orthorhombic BaSi₂ (space group #62) by r²SCAN → formation enthalpy -0.5 eV per atom; vs measured: formation enthalpy = -0.529 eV/atom (298 K)
Cu₂ZnSiTe₂Se₂ (space group #5) by perturbation theory (r2SCAN) → electronic relative permittivity ε_el provided to AMSET 9.8
Sm₂CdSb₄ (space group #115) by r2SCAN, with independent particles → k_film(365 nm) 2.59, film RI at 365 nm 2.83
As3Se2 (space group R-3m) by r2SCAN+D4 → D_calc 5.60 g/cm^3, energy above the lowest-energy combination of other phases 76 meV/atom, N(E_F) 0.41 per eV per atom